ScSi [Pnma], (210) surface / RPBE / E_ads(H) from RPBE -0.14 eV
(N2O)(CF4)2(PF5)5 [Cm] / r2SCAN+rVV10 / cell volume per atom 13.5 Å³ per atom
TlZnO(AsO4) [Pnnm] / r2SCAN / modulus of elasticity in shear 25 GPa / Young's modulus 67 GPa
LaNi2Zn3 [Pnma], (101)-oriented surface, ISPIN = 1 / r2SCAN / surface energy 1.00 J m⁻²
Ba2Sr3CaSi2O10 [Cmcm] / HSE06 / ρ 5.02 g/cc / energy relative to competing phases 37 meV atom⁻¹
Fe2AlN3 [P3m1], neutral N vacancy, N-rich / r2SCAN+rVV10 / E_f 2.31 eV
AgCu4Pt3O8 [P2/m] / r2SCAN / largest atom-resolved magnetic moment 0.61 Bohr magnetons / μ_0M 0.06 T / abs(P(E_F)) 31 % / energetic preference for ferromagnetism over the lowest-lying alternative ordering -23 meV per magnetic atom
BiAs3O6 [Pc] / r2SCAN / ρ 5.44 g/cc / energy relative to competing phases 9 meV atom⁻¹ / cohesion energy 4.09 eV atom⁻¹
Cs2ZrTe3O12 [P4332] / r2SCAN / modulus of elasticity in shear 84 GPa / Young's modulus 204 GPa
CsGaRhRuO6 [C2221], (001)-oriented surface / r2SCAN+rVV10 / surface energy 0.41 J m⁻²
La3AlBr3 [Pm-3m], (100)-oriented surface / r2SCAN / E_ad (intact H2, r2SCAN) -0.22 eV
Pb7Hf3O20 [P2/c] / r2SCAN / net magnetization 0.00 μB per atom
Bi4Cu4O4S5 [I4/mmm] / r2SCAN+rVV10 / surface energy of the most stable facet and termination 0.23 J m⁻² / work function of the most stable termination of the lowest-energy surface 6.34 eV
Ca3SbN [P63/mmc] / r2SCAN / net magnetization 0.00 μB per atom
Sr4Au7 [R-3m] / r2SCAN+rVV10 / calculated bandgap 0.00 eV
Dy2CuGa2O7 [Pnnm] / r2SCAN / ΔE_f -2.61 eV atom⁻¹
LaCuSb [P63/mmc] / r2SCAN / bulk modulus B 71 GPa
barium hexatitanate [P-1] / r2SCAN (on a learned potential's structures, which DFT didn't relax again where its forces were small, with any size correction from that potential's own relaxations) / 3D migration barrier of interstitial H 0.97 eV
Pd6AsS [P21/m], (111)-oriented surface / RPBE / E_ads(H) from RPBE -0.17 eV
K3BiO [Cm] / r2SCAN+rVV10 / cell volume per atom 31.3 Å³ per atom
Fe2Co3Ga [P-3m1] / r2SCAN / largest atom-resolved magnetic moment 3.00 Bohr magnetons / μ_0M 1.70 T / abs(P(E_F)) 65 % / energetic preference for ferromagnetism over the lowest-lying alternative ordering 116 meV per magnetic atom
Sc15N17 [P4/mmm] / r2SCAN+rVV10 / calculated bandgap 0.11 eV
ZnNiB2O5 [P-1] / HSE06 / ΔE_f -2.08 eV atom⁻¹
Sc2Nb5Ga3Al20 [Cmmm], (010)-oriented surface, slab: large / RPBE / E_ads(O) from RPBE -1.31 eV / OH adsorption energy (RPBE) -1.05 eV / relative adsorption energy E_ad(O) − E_ad(OH) at the RPBE level -0.25 eV